Calculated properties

crystal, space group, system, functional, remark, result
Ni3Si, Pm-3m, Zn_Si center, r2SCAN, not checked against measurements, "Zn impurity formation energy, referenced to bulk Zn and bulk Si 1.27 eV"
Nb4N3, I4/mmm, "Ir_N center, lowest-energy inequivalent site", optB86b-vdW on r2SCAN geometries, not checked against measurements, "Ir impurity formation energy, referenced to bulk Ir and N2 7.03 eV"